| crystal | space group | functional | remark | ΔEf [eV atom⁻¹] | measured |
|---|---|---|---|---|---|
| triclinic LaY5Mo2O12 | P1 | DFT (PBEsol) | - | -3.05 | - |
| orthorhombic Ta4CuPtAl4 | Amm2 | mBEEF | doubtful: it includes the strain energy of another functional's geometry | -0.39 | - |
| rhombohedral K2RbLaI6 | R3 | hybrid DFT (HSE06) | doubtful: it includes the strain energy of another functional's geometry | -1.74 | - |
| tetragonal Ni5GeAs | P4/mmm | optB86b-vdW | - | -0.26 | - |
| rhombohedral In2Al2PSb3 | R3m | optB86b-vdW | doubtful: it includes the strain energy of another functional's geometry | -0.12 | - |
| D022 TaPt3 | I4/mmm | TM | - | -0.70 | - |
| tetragonal Ca2AuSn | P4/mmm | PET-OMAD-S (machine-learned potential) | - | -0.72 | - |
| tetragonal dibarium silicate | I4/mmm | PBEsol+D3 | - | -3.09 | Ba2SiO4 (orthorhombic, Pnma): formation enthalpy = -2272.3 kJ/mol (298 K) |
| cubic ZrZnGa | F-43m | rMS-RPBEl | - | -0.20 | - |
| rhombohedral Cs2Rb2CdP2 | R-3m | optB88-vdW | - | -0.52 | - |
| tetragonal MnIrCu2 | I4/mmm | vdW-DF-cx | doubtful: it includes the strain energy of another functional's geometry | 0.08 | - |
| I3BrCl4 | Pm | PET-OMat-S+D3(BJ) (machine-learned potential) | - | -0.52 | - |